Simulation summary

compound	system	functional	remark	result
alpha-quartz SiO2	Si-site vacancy, charge -1, spin 1/2, about C1 symmetry, nucleus: O with 2 Si at 1.60 to 1.78 Å, part of the defect, 3.0 Å from the atom with the most spin	DD-PBE0 on HSE06 geometries	this charge is never the stable one	isotropic part of the ¹⁷O hyperfine tensor 0.27 MHz; anisotropic ¹⁷O hyperfine coupling constant b (A∥ = a + 2b) -0.32 MHz; e²qQ/h for ¹⁷O -7.18 MHz; N↑ − N↓ in the atom's Voronoi cell -0.001 electrons
monoclinic HfO2	pair made of Mg at the Hf position and H at an interstitial site, charge 0, spin 1/2, about C1 symmetry, nucleus: O with 2 Hf at 2.06 to 2.10 Å and 1 O at 2.34 Å, with the most spin	HSE	this charge is never the stable one	isotropic part of the ¹⁷O hyperfine tensor -45.6 MHz; anisotropic ¹⁷O hyperfine coupling constant b (A∥ = a + 2b) -109 MHz; e²qQ/h for ¹⁷O -12.5 MHz; η 0.29; N↑ − N↓ in the atom's Voronoi cell 0.705 electrons; s-projected spin magnetization within the atom's PAW sphere 0.011 electrons